Simulation summary

Q: What does r2SCAN+rVV10 give for wurtzite Ge₀.₅Si₀.₅?
A: The density-of-states mass of the electrons is 1.53 mₑ, the electron mass in the lightest direction is 0.22 mₑ, the electron mass in the heaviest direction is 0.53 mₑ, the electrons' distance to the next band at their edge is 1.72 eV, the density-of-states mass of the holes is 0.57 mₑ and the hole mass in the lightest direction is 0.31 mₑ.

Q: What does r2SCAN+D4 give for Ga₂PSCl (Pmn2₁)?
A: The density-of-states mass of the electrons is 0.94 mₑ, the electrons' least distance to the next band, among the states near their edge is 0.00 eV, the electron mass in the lightest direction is 0.20 mₑ, the electron mass in the heaviest direction is 3.15 mₑ, the electrons' distance to the next band at their edge is 0.05 eV and the density-of-states mass of the holes is 1.15 mₑ.

Q: What does r2SCAN+rVV10 give for RbICl2 (Pa-3)?
A: The density-of-states mass of the electrons is 12.76 mₑ, the electron mass in the lightest direction is 4.78 mₑ, the electron mass in the heaviest direction is 4.78 mₑ, the electrons' distance to the next band at their edge is 0.00 eV, the density-of-states mass of the holes is 12.04 mₑ and the hole mass in the lightest direction is 3.98 mₑ.

Task: estimate the r2SCAN result for SrS2 (I4/mcm).
Answer: density-of-states mass of the electrons 2.08 mₑ, electron mass in the lightest direction 0.43 mₑ, electron mass in the heaviest direction 1.72 mₑ, electrons' distance to the next band at their edge 0.76 eV, density-of-states mass of the holes 0.71 mₑ and hole mass in the lightest direction 0.40 mₑ

Task: estimate the r2SCAN+rVV10 result for Na2TeO3 (P21/c).
Answer: density-of-states mass of the electrons 1.83 mₑ, electron mass in the lightest direction 0.78 mₑ, electron mass in the heaviest direction 1.81 mₑ, electrons' distance to the next band at their edge 0.08 eV, density-of-states mass of the holes 1.72 mₑ and hole mass in the lightest direction 0.86 mₑ

Q: What does r2SCAN give for Ca₂ZnN₂ (I4/mmm)?
A: The density-of-states mass of the electrons is 4.93 mₑ, the electron mass in the lightest direction is 0.83 mₑ, the electrons' distance to the next band at their edge is 3.12 eV, the density-of-states mass of the holes is 2.11 mₑ, the hole mass in the lightest direction is 0.78 mₑ and the hole mass in the heaviest direction is 4.41 mₑ.

Task: estimate the r2SCAN+rVV10 result for HgIn2S4 (Fd-3m).
Answer: density-of-states mass of the electrons 0.10 mₑ, electron mass in the lightest direction 0.10 mₑ, electron mass in the heaviest direction 0.10 mₑ, electrons' distance to the next band at their edge 0.77 eV, density-of-states mass of the holes 7.08 mₑ and hole mass in the lightest direction 1.12 mₑ

Q: What does r2SCAN+rVV10 give for SnBr₂ (Pnma)?
A: The density-of-states mass of the electrons is 1.981 mₑ, the electron mass in the lightest direction is 0.30 mₑ, the electron mass in the heaviest direction is 1.868 mₑ, the electrons' distance to the next band at their edge is 0.41 eV, the density-of-states mass of the holes is 2.946 mₑ and the hole mass in the lightest direction is 1.031 mₑ.

Task: estimate the r2SCAN+rVV10 result for Ca3(BO3)2 (R-3c).
Answer: density-of-states mass of the electrons 0.56 mₑ, electron mass in the lightest direction 0.39 mₑ, electron mass in the heaviest direction 0.69 mₑ, electrons' distance to the next band at their edge 0.98 eV, density-of-states mass of the holes 4.28 mₑ and hole mass in the lightest direction 1.28 mₑ

Q: What does r2SCAN+D4 give for Hf₂NbHS₆ (R3m)?
A: The density-of-states mass of the electrons is 2.49 mₑ, the electrons' least distance to the next band, among the states near their edge is 0.11 eV, the electron mass in the lightest direction is 0.40 mₑ, the electrons' distance to the next band at their edge is 0.13 eV, the density-of-states mass of the holes is 1.40 mₑ and the holes' least distance to the next band, among the states near their edge is 0.00 eV.

Q: What does r2SCAN give for ordered Mg₀.₈Zn₀.₂O (I4/mmm)?
A: The density-of-states mass of the electrons is 0.39 mₑ, the electron mass in the lightest direction is 0.36 mₑ, the electron mass in the heaviest direction is 0.48 mₑ, the electrons' distance to the next band at their edge is 2.77 eV, the density-of-states mass of the holes is 2.96 mₑ and the hole mass in the lightest direction is 0.58 mₑ.

Task: estimate the r2SCAN result for HfOS (P2₁3).
Answer: density-of-states mass of the electrons 4.27 mₑ, electron mass in the lightest direction 1.26 mₑ, electron mass in the heaviest direction 1.26 mₑ, electrons' distance to the next band at their edge 0.10 eV, density-of-states mass of the holes 2.49 mₑ and hole mass in the lightest direction 1.28 mₑ